First-principles data

| formula | symmetry | system | method | result |
|---|---|---|---|---|
| RhNiCuZn | F-43m | (110) surface, 6.1 Å film | r2SCAN+rVV10 | surface energy 2.1 J/m² |
| alpha-TiCr$_2$ | - | - | DFT-LDA | density of states within about 0.4 eV of the Fermi level 0.684 states/eV per atom |
| RhPt$_2$Zn | I4/mmm, tetragonal | - | GGA-PBEsol | lowest optical phonon at the zone centre (negative if imaginary) 79.43 cm⁻¹ |
| Sr2Cu4GeAs3 | C222 | La substituting for Sr, 1 in 6 | r²SCAN | density of states within about 0.4 eV of the Fermi level 0.290 states/eV per atom |